Computed values

[GGA-PBEsol] Rh-Pt compound RhPt2 in I4/mmm: D(E) averaged from about 0.4 eV below to about 0.4 eV above EF = 1.581 states/eV per atom
[GGA-PBEsol] Ca-Cu-Zn-Ga compound Ca2Cu3ZnGa4 in P-4m2, germanium at the gallium position (GeGa) (site 3 of 3), 1 in 16: D(E) averaged from about 0.4 eV below to about 0.4 eV above EF = 0.410 states/eV per atom
[r²SCAN] D024 Pt3Ti in P63/mmc, lithium at the platinum position (LiPt) (site 2 of 2), 1 in 24: D(E) averaged from about 0.4 eV below to about 0.4 eV above EF = 0.493 states/eV per atom
[optB88-vdW] Hf4Ir3Cu in I4/mmm: D(E) averaged from about 0.4 eV below to about 0.4 eV above EF = 0.583 states/eV per atom
[r2SCAN+D3(BJ)] Y-Zn-Ga compound Y3Zn2Ga in P4/mmm, neutral interstitial oxygen atom (O_i), 24-atom cell: D(E) averaged from about 0.4 eV below to about 0.4 eV above EF = 0.609 states/eV per atom
[SG4] yttrium nickel germanide YNi4Ge in Cmmm: D(E) averaged from about 0.4 eV below to about 0.4 eV above EF = 0.678 states/eV per atom
[HSE12s] Ca-Mg-In compound Ca4MgIn3 in R-3m: D(E) averaged from about 0.4 eV below to about 0.4 eV above EF = 0.409 states/eV per atom
[WC] MnAu5In in P4/mmm: D(E) averaged from about 0.4 eV below to about 0.4 eV above EF = 0.447 states/eV per atom, spin polarization ratio near the Fermi energy = -26.34 %, maximum site-projected spin moment = 4.017 μ_B
[rev-vdW-DF2] vanadium palladium sulfide VPdS2 in P-6m2: D(E) averaged from about 0.4 eV below to about 0.4 eV above EF = 0.629 states/eV per atom
[r²SCAN] Sr-Mg-Zn compound Sr5MgZn2 in Fmmm, zirconium at the strontium position (ZrSr) (9-fold site), 1 in 20: D(E) averaged from about 0.4 eV below to about 0.4 eV above EF = 1.040 states/eV per atom
[r²SCAN] Ir-Rh compound Ir4Rh in C2/m, palladium at the rhodium position (PdRh), 1 in 6: D(E) averaged from about 0.4 eV below to about 0.4 eV above EF = 0.978 states/eV per atom
[LDA] Mg-Sc-Pd compound Mg2ScPd3 in P4/mmm, neutral palladium vacancy defect (VPd) (next to 4 Mg, 6 Pd and 4 Sc), 24-atom cell: D(E) averaged from about 0.4 eV below to about 0.4 eV above EF = 0.483 states/eV per atom